First-principles data

BaIn2Te4 (P4/nbm), (101) surface, 13.6 Å film
functional: MS-PBEl
ionisation energy: 5.30 eV

LaPTe (Pnma), (010) surface, 4.0 Å film
functional: optPBE-vdW
ionisation energy: 5.33 eV

LiSeAsS (Cm), (010) surface, 13.2 Å film
functional: optB88-vdW
ionisation energy: 5.26 eV

AlGaS<sub>3</sub> (Pnma, orthorhombic), (010) surface, 3.6 Å film
functional: DFT-PBEsol
ionisation energy: 6.54 eV